DFT results

amorphous In-Ga-Zn oxide (In:Ga:Zn = 1:2:1), H atom (neighbours Zn at 1.73 Å (which has 3 O), In at 1.97 Å (5 O); nearest O at 2.78 and 2.81 Å) at an O vacancy holding one H (charge -1; as H on metal; the missing O was bonded to 1 In, 2 Ga and 1 Zn; nearest metals Zn at 1.8 Å, In at 2.2 Å, Ga at 2.4 Å, Ga at 3.1 Å and Zn at 3.4 Å) by r²SCAN (remark: such values missed their lab check, which had only other elements; a learned potential made the glass; it may ionize in a larger cell; metals trap two of the electrons, and in HSE06 such forms are almost never as stable as charge +1) → quadrupolar coupling C_Q(²H) 0.051 MHz, electric field gradient asymmetry parameter 0.26
a-InGaZnO₄ at a low density of 5.24 g/cm³, O atom (neighbours Ga at 1.98 Å (which has 5 O), In at 2.19 Å (4 O), In at 2.21 Å (5 O), In at 2.23 Å (5 O); 2.47 Å from the defect) at an O vacancy holding two H (charge 0; as two H on metals; the missing O was bonded to 2 In and 1 Ga; nearest metals Ga at 1.8 Å, In at 2.3 Å, In at 2.4 Å, Ga at 3.2 Å and Ga at 3.4 Å) by LAK ΔSCF on r²SCAN geometries (remark: not checked against measurements; a learned potential made the glass) → core-electron binding energy shift ΔCEBE of O 1s from the O mean in the defect-free film 0.38 eV
SiC (F4̄3m), P_C at the (111) intrinsic stacking fault, charge +1 by PBEsol on rescaled r²SCAN geometries (VASP) (remark: not checked against measurements; uncertain by about 0.01 eV from the potential step across the fault) → dopant segregation energy at the site closest to the fault plane, taken from the side of the polar fault with the lower dopant energy, negative values meaning segregation is favored 0.145 eV, minimum segregation energy over sites near the planar fault, for the side of the polar fault on which the defect has the lower energy, negative if bound to the fault -0.033 eV
amorphous MgSiO₃ network, reaction Mg-O + H2O → Mg-OH + H-O of one molecule with one Mg-O bond, at one 3.04 Å bond picked as typical, with the attacked Mg bonded to 5 O, and the leaving O to 2 Si at angles of 77° and 149° to the bond by r²SCAN on r²SCAN+rVV10 geometries (remark: barely checked against measurements; a learned potential made the glass; other bonds change too; probably about 0.2 eV too low, to judge by coupled cluster on molecules; the search is unsure in glasses with a metal; includes the molecule's move from another atom, where it may react more easily; the attacked bond doesn't fully break) → transition-state energy above the molecule's lowest state beside the bond 1.86 eV
Tc–Sb pair (neutral atoms, isolated), lowest electronic state found, classical scattering by the repulsive part of the potential, by centre-of-mass energy by scalar-relativistic PBE0 (remark: not checked against measurements) → momentum-transport cross section for collisions at 100 eV 5.40 Å², momentum-transport cross section for collisions at 300 eV 3.43 Å², momentum-transport cross section for collisions at 1000 eV 1.90 Å², momentum-transport cross section for collisions at 3000 eV 1.04 Å²
bare Si(100), with buckled dimers (p(2×2)), Cl atom (in Cl5Si2; bonded to Si; Cl-Si 2.07 Å; one of 4 alike) of reacted Si2Cl6 (split into Cl5Si2 (on Si) and Cl (on Si)), coverage 0.85 per nm² by r²SCAN ΔSCF on r²SCAN+rVV10 geometries (remark: not checked against measurements; other products may be lower) → Cl 2p3/2 binding energy minus that of Cl bonded to Si in gaseous Si₂Cl₆ -1.65 eV, initial-state contribution to the chlorine 2p3/2 chemical shift from chlorine bonded to silicon in Si₂Cl₆ vapour 0.11 eV, final-state term of ΔBE(Cl 2p3/2) vs. gas-phase Si₂Cl₆ (reference Cl bonded to Si) -1.76 eV
bare Mo(110), Mo(CO)6 adsorbed on a full inhibitor layer of trimethoxy(propyl)silane (bound by Si(nPr)(OMe)3 → SiC5H13O2* + CH2O* + ½ H2; 2.0 per nm²), less one molecule per cell,, 1.54 nm² cell by transition-state theory on r²SCAN+rVV10 (remark: not checked against measurements; the adsorbed molecule has taken so much charge that it has all but reacted; the inhibitors move aside, over an unknown barrier; with estimated vibrations) → Arrhenius activation energy for molecular desorption (250 °C) 5.65 eV, log10 of the prefactor of molecular desorption in s⁻¹ at 250 °C 20.5, log10(k_des/s⁻¹) for molecular desorption at 150 °C -46.8, log10(k_des/s⁻¹) for molecular desorption at 250 °C -33.9, log10(k_des/s⁻¹) for molecular desorption at 350 °C -25.2
amorphous Si₂N₂O with surface coverages of 1.7 nm⁻² for NH₂, 3.4 nm⁻² for OH and 3.4 nm⁻² for NH, reaction aniline → NHPh* + H* (by N-H scission, opening one of the surface's Si-N bonds), 1.18 nm² cell, gas at 10 Pa by transition-state theory on rev-vdW-DF2//r²SCAN+rVV10 (remark: this method missed its lab check on sticking probabilities; its edge-sharing tetrahedra may be unusually reactive; one patch of a glass that a learned potential made; the slab has a lower form; with estimated vibrations) → decadic logarithm of the rate coefficient in s⁻¹ for reaction out of the adsorbed state at 250 °C -2.3